formula, method, remark, result
CH3C(CH)CH3 adsorbed on Mo(110), RPBE//rev-vdW-DF2, the same calculation in rev-vdW-DF2 missed its lab check, "E_f (vs. CH₄(g), H₂(g)) 3.51 eV"
elementary step Al(C₂H₅)₃F* + RuF₄* → Al(C₂H₅)₂F* + Ru(C₂H₅)F₄* on Al-terminated RuAl(100), harmonic transition-state theory on r2SCAN+rVV10//rev-vdW-DF2, "the same calculation in rev-vdW-DF2 missed its lab check on barriers; the barrier may be too low, as DFT didn't follow the whole path", "200 °C forward rate constant per site at unit coverages, log10(k/s⁻¹) 0.4; 300 °C forward rate constant per site at unit coverages, log10(k/s⁻¹) 2.6; 400 °C forward rate constant per site at unit coverages, log10(k/s⁻¹) 4.2; log10(k_rev/s⁻¹) at 300 °C, per site at unit coverages 1.2"